Calculated properties

With transition-state theory on HSE06-D3(BJ)//r2SCAN+rVV10 with a CCSD(T) cluster correction, we obtain for the reaction O-SiH2Me* + H2O → O-SiHMe(OH)* + H2 (co-reactant's ligand exchange; following O-H* + SiH3Me → O-SiH2Me* + H2; the grafted Si is bonded to one O of the surface) on α-cristobalite SiO2(101) slab with 4.9 single Si–OH groups per square nanometer of surface (1.63 nm² cell) (remark: r2SCAN+rVV10 missed its lab check on barriers) a log10 of the reaction rate per free site (s⁻¹) from the gas phase at 1 Torr and 100 °C of -12.4, a log10 of the reaction rate per free site (s⁻¹) from the gas phase at 1 Torr and 200 °C of -9.9, a log10 of the reaction rate per free site (s⁻¹) from the gas phase at 1 Torr and 300 °C of -8.2, a log10 of the reaction rate per free site (s⁻¹) from the gas phase at 1 Torr and 400 °C of -7.0, a log10 surface reaction rate constant (s⁻¹, from the adsorbed state, 100 °C) of -9.7 and a log10 surface reaction rate constant (s⁻¹, from the adsorbed state, 200 °C) of -5.6.